Simulation summary

## NiPdGe (P4/nmm, #129), arsenic incorporated on the palladium sublattice (As(Pd)), 1 of 8 replaced
hybrid DFT (HSE06) results
density of electronic states g(E) within roughly 0.4 eV on either side of the Fermi level: 0.229 states/eV per atom

## TiHf5Si6 (C2, #5)
LAK results
remark: doubtful: it includes the strain energy of another functional's geometry
enthalpy of mixing ΔH_mix from the Cmcm end members TiSi and HfSi: 11.98 meV atom⁻¹

## ordered Hf0.5Zr0.5Au (P4mm, #99), neutral gold on the hafnium site (Au(Hf)), 32-atom host supercell, chemical potentials taken from the elemental phases
vdW-DF3-opt2 results
remark: doubtful: it includes the strain energy of another functional's geometry
defect formation enthalpy ΔH_f: 1.4 eV

## AlB2 (P6/mmm, #191), molybdenum incorporated on the aluminum sublattice (Mo(Al)), 1 of 24 replaced
DFT-LDA results
remark: doubtful: it includes the strain energy of another functional's geometry
substitution energy: -1.0 eV

## PtSn2ZrSe8 (C2, #5), freestanding sheet, 2L
r2SCAN+rVV10 results
energy of cleavage: 0.3 J/m²

## AlPt6Mg5(001) (Immm, #71), 6.2 Å slab
SevenNet-0 (machine-learned potential) results
specific surface energy: 1.2 J/m²

## Nb2CuCS2 (P3m1)
r2SCAN+SOC results
density of electronic states g(E) within roughly 0.4 eV on either side of the Fermi level: 0.266 states/eV per atom

## Ga2AuRh4Fe (P4/mmm, #123), neutral rhodium on the gallium site (Rh(Ga)) (next to 4 Fe and 8 Rh), calculated in a cell of 32 atoms
r2SCAN-L results
density of electronic states g(E) within roughly 0.4 eV on either side of the Fermi level: 0.750 states/eV per atom
spin polarization around the Fermi energy: 2.98 %
max. atomic spin moment m_s: 3.122 μ_B

## Al4Ga2Ba(100) (Cmmm, #65), 9.0 Å slab
vdW-DF2 results
remark: doubtful: it includes the strain energy of another functional's geometry
specific surface energy: 0.6 J/m²

## Al3NiTa2 (R-3m, #166), copper incorporated on the nickel sublattice (Cu(Ni)), 1 of 4 replaced
hybrid DFT (HSE06) results
density of electronic states g(E) within roughly 0.4 eV on either side of the Fermi level: 0.340 states/eV per atom

## Ir2SrO6 (P-31m, #162), rhodium incorporated on the iridium sublattice (Rh(Ir)), 1 of 6 replaced
DFT (PBEsol) results
remark: doubtful: two programs disagree under PBEsol
total magnetic moment per cell: 4.646 μ_B

## ZnSrSi (P-6m2, #187)
DFT (r2SCAN) results
bulk modulus B_0: 55 GPa

## Sc2AsTe(11-20) (P63/mmc, #194), 3.9 Å slab
HSE12 results
E_vac − E_F: 4.0 eV

## PbSr4S5 (I4/mmm, #139), antimony incorporated on the sulfur sublattice (Sb(S)) (next to 6 Sr), 1 of 25 replaced
DFT (PBEsol) results
total magnetic moment per cell: 1 μ_B
max. atomic spin moment m_s: 0.461 μ_B

## Ag4TeO5(001) (I4/m, #87), 7.8 Å slab
rev-vdW-DF2 results
electron affinity (EA): 5.6 eV

## MoNb8, slab model of the (110) surface, thickness ≈ 14 Å
DFT (PBEsol) results
unit-cell parameter a: 3.247 Å
cell parameter along the b axis: 13.82 Å
average nearest-neighbor distance: 2.761 Å
thickness excluding van der Waals radii: 11.37 Å